Computed values

crystal & symmetry & method & result \\
\hline
orthorhombic SnCaSb & Cmcm & r2SCAN+rVV10 & mean atoms-in-molecules (AIM) charge on Ca 1.35 e; mean atoms-in-molecules (AIM) charge on Sn -0.39 e; mean atoms-in-molecules (AIM) charge on Sb -0.95 e \\
Cs2LiCrI6 & P-3m1 & r2SCAN+U+rVV10 & mean atoms-in-molecules (AIM) charge on Cs 0.84 e; mean atoms-in-molecules (AIM) charge on Li 0.90 e; mean atoms-in-molecules (AIM) charge on Cr 1.27 e; mean atoms-in-molecules (AIM) charge on I -0.64 e \\
Al7C3N3 & P63mc & r²SCAN & mean atoms-in-molecules (AIM) charge on Al 2.42 e; mean atoms-in-molecules (AIM) charge on C -3.18 e; mean atoms-in-molecules (AIM) charge on N -2.47 e \\
hexagonal LiNa$_2$Sb & P6$_3$/mmc & r2SCAN+rVV10 & mean atoms-in-molecules (AIM) charge on Na 0.78 e; mean atoms-in-molecules (AIM) charge on Li 0.86 e; mean atoms-in-molecules (AIM) charge on Sb -2.43 e \\
C16H11MnMoO9S2 & P-1 & r2SCAN+rVV10 & mean atoms-in-molecules (AIM) charge on Mn 0.97 e; mean atoms-in-molecules (AIM) charge on Mo 1.40 e; mean atoms-in-molecules (AIM) charge on H 0.10 e; mean atoms-in-molecules (AIM) charge on C 0.49 e; mean atoms-in-molecules (AIM) charge on O -1.19 e; mean atoms-in-molecules (AIM) charge on S -0.28 e \\
hexagonal Fe$_6$ScP$_4$ & P$\bar{6}$m2 & r²SCAN & mean atoms-in-molecules (AIM) charge on Sc 1.62 e; mean atoms-in-molecules (AIM) charge on Fe 0.34 e; mean atoms-in-molecules (AIM) charge on P -0.92 e \\
tetragonal Zn$_4$Au$_5$Pd & P4/mmm & r²SCAN & mean atoms-in-molecules (AIM) charge on Pd 0.02 e; mean atoms-in-molecules (AIM) charge on Au -0.52 e; mean atoms-in-molecules (AIM) charge on Zn 0.64 e \\
monoclinic MoNbSe$_5$ & P2$_1$/m & r2SCAN+rVV10 & mean atoms-in-molecules (AIM) charge on Nb 1.63 e; mean atoms-in-molecules (AIM) charge on Mo 1.07 e; mean atoms-in-molecules (AIM) charge on Se -0.54 e \\
rhombohedral Pb$_3$V$_2$O$_8$ (lead orthovanadate) & R$\bar{3}$m & r²SCAN & mean atoms-in-molecules (AIM) charge on Pb 1.51 e; mean atoms-in-molecules (AIM) charge on V 2.23 e; mean atoms-in-molecules (AIM) charge on O -1.12 e \\
orthorhombic Ga$_2$PdY & Cmcm & r²SCAN & mean atoms-in-molecules (AIM) charge on Y 1.68 e; mean atoms-in-molecules (AIM) charge on Pd -1.17 e; mean atoms-in-molecules (AIM) charge on Ga -0.26 e \\
Sr2Cu3ZnAs4 & P-4m2 & r²SCAN & mean atoms-in-molecules (AIM) charge on Sr 1.43 e; mean atoms-in-molecules (AIM) charge on Cu 0.06 e; mean atoms-in-molecules (AIM) charge on Zn 0.46 e; mean atoms-in-molecules (AIM) charge on As -0.87 e \\
monoclinic Be$_2$KB$_3$O$_7$ & C2/c & r²SCAN & mean atoms-in-molecules (AIM) charge on K 0.88 e; mean atoms-in-molecules (AIM) charge on Be 1.76 e; mean atoms-in-molecules (AIM) charge on B 2.43 e; mean atoms-in-molecules (AIM) charge on O -1.67 e \\
KNdSiS4 & P21 & r2SCAN+rVV10 & mean atoms-in-molecules (AIM) charge on K 0.85 e; mean atoms-in-molecules (AIM) charge on Nd 1.99 e; mean atoms-in-molecules (AIM) charge on Si 2.71 e; mean atoms-in-molecules (AIM) charge on S -1.39 e \\
cubic EuTe (europium(II) telluride) & Pm$\bar{3}$m & r2SCAN+rVV10 & mean atoms-in-molecules (AIM) charge on Eu 1.36 e; mean atoms-in-molecules (AIM) charge on Te -1.36 e \\
cubic NiMgLa$_4$ & F$\bar{4}$3m & r²SCAN & mean atoms-in-molecules (AIM) charge on La 0.60 e; mean atoms-in-molecules (AIM) charge on Mg -0.60 e; mean atoms-in-molecules (AIM) charge on Ni -1.67 e \\
triclinic C$_{12}$H$_{11}$HgI$_2$N$_9$O & P$\bar{1}$ & r2SCAN+rVV10 & mean atoms-in-molecules (AIM) charge on Hg 0.62 e; mean atoms-in-molecules (AIM) charge on C 0.65 e; mean atoms-in-molecules (AIM) charge on O -1.23 e; mean atoms-in-molecules (AIM) charge on N -0.98 e; mean atoms-in-molecules (AIM) charge on H 0.21 e; mean atoms-in-molecules (AIM) charge on I -0.33 e \\